Computed values

Sc2MnAgC (space group P4/mmm), neutral Mn vacancy, 30-atom cell, from the pure elements; r2SCAN (remark: not the ground state); formation energy E<sub>f</sub>: 2.52 eV
Rb<sub>2</sub>In<sub>2</sub>SeS<sub>3</sub> (space group Pm, #6); r2SCAN; formation enthalpy: -1.07 eV per atom
ZrAuCu<sub>4</sub> (space group F-43m, #216); HSE06; mean density of states in a window of roughly ±0.4 eV centred on E<sub>F</sub>: 0.348 states/eV per atom
Sc4PdAg3 (space group P4/mmm), (110) surface, 4.7 Å film; HSE06; work function φ: 3.50 eV
Sn2AsTe (space group R3m), Ge substituting for As, 1 in 7; r²SCAN+SOC (remark: doubtful: it includes the strain energy of another functional's geometry); substitution energy: 0.65 eV
IrB(100) surface (space group P4/nmm, #129), 8.5 Å film; HSE06 (remark: doubtful: it includes the strain energy of another functional's geometry); specific surface energy: 2.62 J/m²
monoclinic WP<sub>2</sub>(100) surface, 11.1 Å film; r2SCAN; specific surface energy: 1.64 J/m²
Sr2PdIn2Sn4 (space group I4/mmm), neutral Pd interstitial, 36-atom cell; LDA; mean density of states in a window of roughly ±0.4 eV centred on E<sub>F</sub>: 0.476 states/eV per atom
Ca<sub>2</sub>ScPt<sub>7</sub>P<sub>3</sub> (space group I-4m2, #119), neutral missing phosphorus atom (4-fold site), 26-atom cell, from the pure elements; optB86b-vdW (remark: doubtful: it includes the strain energy of another functional's geometry); formation energy E<sub>f</sub>: 3.00 eV
zircon-type BiVO<sub>4</sub>, niobium substitutional on vanadium, 1 in 6; r2SCAN (remark: doubtful); substitution energy: -0.27 eV
RuAgCu<sub>2</sub>(11-20) surface (space group P3m1, #156), 8.0 Å film; r2SCAN (remark: doubtful); work function φ: 4.26 eV
Ta2BP (space group P63/mmc), (11-20) surface, 5.0 Å film; r2SCAN; mean density of states in a window of roughly ±0.2 eV centred on E<sub>F</sub>: 0.414 states/eV per atom